Crystal & System & Functional & Remark & Electrostatic potential step at 2 V/nm [mV] \\
\hline
4-layer stack of BN in Ab Bc Ab Bc stacking & notation starts at the bottom, capitals mark anions, subject to a perpendicular field D/ε0, positive when directed upward, structure kept fixed, step is the potential change from the lower vacuum to the upper, net of the bare applied-field drop & rev-vdW-DF2 & not checked against measurements & 1808.4 \\